Simulation summary

Calculations on polar orthorhombic (Pca21) Hf0.5Zr0.5O2 with La on 6.25% of the cation sites and compensating vacancies on 1.56% of the O sites ((001) film at +3% biaxial strain, one quasi-random Hf15Zr15La2O63 cell, single domain, axis 1 the long one and 3 along the polarization as counted from fluorite) with r2SCAN+rVV10 (remark: not checked against measurements) yield a second-order elastic constant C44 of 75 GPa, a second-order elastic constant C55 of 37 GPa and a second-order elastic constant C66 of 74 GPa. Calculations on Pca2₁ HfO₂ with 6.25% Sr on cation sites, compensated by vacancies on 3.12% of O sites (Hf₃₀Sr₂O₆₂ SQS (one configuration), (111) film, in-plane strain 0% biaxial, single domain, long axis labelled 1, polarization axis labelled 3 with its sense taken from the fluorite parent) with r2SCAN+rVV10 (remark: not checked against measurements) yield a second-order elastic constant C44 of 92 GPa, a second-order elastic constant C55 of 82 GPa and a second-order elastic constant C66 of 113 GPa. Calculations on polar orthorhombic (Pca21) HfO2 with La on 6.25% of the cation sites, compensating vacancies on 1.56% of the O sites and uncompensated vacancies on 3.12% of the O sites (stress-free, one quasi-random Hf30La2O61 cell, single domain, axis 1 the long one and 3 along the polarization as counted from fluorite) with r2SCAN+rVV10 (remark: not checked against measurements) yield a second-order elastic constant C44 of 91 GPa, a second-order elastic constant C55 of 85 GPa and a second-order elastic constant C66 of 117 GPa. With r2SCAN+rVV10, we obtain for polar orthorhombic (Pca21) HfO2 with Al on 6.25% of the cation sites and compensating vacancies on 1.56% of the O sites ((111) film at 0% biaxial strain, one quasi-random Hf30Al2O63 cell, single domain, axis 1 the long one and 3 along the polarization as counted from fluorite) (remark: not checked against measurements) a second-order elastic constant C44 of 76 GPa, a second-order elastic constant C55 of 62 GPa and a second-order elastic constant C66 of 108 GPa. Calculations on polar orthorhombic (Pca21) HfO2 with Al on 6.25% of the cation sites, compensating vacancies on 1.56% of the O sites and uncompensated vacancies on 3.12% of the O sites (stress-free, one quasi-random Hf30Al2O61 cell, single domain, axis 1 the long one and 3 along the polarization as counted from fluorite) with HSE06 (remark: not checked against measurements) yield a second-order elastic constant C44 of 85 GPa, a second-order elastic constant C55 of 72 GPa and a second-order elastic constant C66 of 111 GPa. With HSE06, we obtain for polar orthorhombic ZrO₂ doped with 12.5% Ce (cation-site basis), dopant-ordered by filling adjacent cation planes perpendicular to the Pca2_1 c axis in turn (stress-free Zr₂₈Ce₄O₆₄ cell, monodomain, 1 = long axis, 3 = polarization direction with fluorite as the nonpolar reference) (remark: not checked against measurements) a second-order elastic constant C44 of 83 GPa, a second-order elastic constant C55 of 68 GPa and a second-order elastic constant C66 of 106 GPa. With r2SCAN+rVV10, we obtain for Pca2₁ ZrO₂ with 12.5% La on cation sites, compensated by vacancies on 3.12% of O sites (Zr₂₈La₄O₆₂ SQS (one configuration), (111) film, in-plane strain 0% biaxial, single domain, long axis labelled 1, polarization axis labelled 3 with its sense taken from the fluorite parent) (remark: not checked against measurements; the polar phase is strongly distorted) a second-order elastic constant C44 of 67 GPa, a second-order elastic constant C55 of 59 GPa and a second-order elastic constant C66 of 76 GPa. Calculations on Pca2₁ Hf₀.₅Zr₀.₅O₂ with 3.12% Be on cation sites, compensated by vacancies on 1.56% of O sites (Zr₁₆Hf₁₅BeO₆₃ SQS (one configuration), (111) film, in-plane strain -2% biaxial, single domain, long axis labelled 1, polarization axis labelled 3 with its sense taken from the fluorite parent) with r2SCAN+rVV10 (remark: not checked against measurements) yield a second-order elastic constant C44 of 91 GPa, a second-order elastic constant C55 of 92 GPa and a second-order elastic constant C66 of 126 GPa. With r2SCAN, we obtain for Pca2₁ ZrO₂ with 12.5% Er on cation sites, compensated by vacancies on 3.12% of O sites (no applied stress, random alloy modelled by one Zr₂₈Er₄O₆₂ SQS, single-domain, axis convention: 1 the longest axis, 3 parallel to P on the fluorite-referenced branch) (remark: not checked against measurements; a more distorted form of the stress-free polar phase is lower) a second-order elastic constant C44 of 71 GPa, a second-order elastic constant C55 of 66 GPa and a second-order elastic constant C66 of 97 GPa. Calculations on polar orthorhombic (Pca21) HfO₂ with Nb on 12.5% of the cation sites and N on 6.25% of the anion sites (no applied stress, random alloy modelled by one Hf₂₈Nb₄O₆₀N₄ SQS, single-domain, axis convention: 1 the longest axis, 3 parallel to P on the fluorite-referenced branch) with r2SCAN (remark: not checked against measurements) yield a second-order elastic constant C44 of 94 GPa, a second-order elastic constant C55 of 90 GPa and a second-order elastic constant C66 of 133 GPa. Calculations on Pca2₁ HfO₂ with 6.25% Y on cation sites, compensated by vacancies on 1.56% of O sites (Hf₃₀Y₂O₆₃ SQS (one configuration), (001) film, in-plane strain -3% biaxial, single domain, long axis labelled 1, polarization axis labelled 3 with its sense taken from the fluorite parent) with r2SCAN (remark: not checked against measurements) yield a second-order elastic constant C44 of 96 GPa, a second-order elastic constant C55 of 98 GPa and a second-order elastic constant C66 of 146 GPa. Calculations on ZrO₂:Ti (Pca2₁, Ti on 12.5% of cation sites) (no applied stress, random alloy modelled by one Zr₂₈Ti₄O₆₄ SQS, single-domain, axis convention: 1 the longest axis, 3 parallel to P on the fluorite-referenced branch) with HSE06 (remark: not checked against measurements) yield a second-order elastic constant C44 of 80 GPa, a second-order elastic constant C55 of 40 GPa and a second-order elastic constant C66 of 95 GPa.